With r2SCAN meta-GGA, we obtain for Ge_Ga in zincblende gallium antimonide (F-43m) (charge +1) a distance from Ge to Sb (the 4 nearest Sb) of 2.68 Å and a stretching force constant between Ge and Sb (the 4 nearest Sb) of 5.2 eV/Å².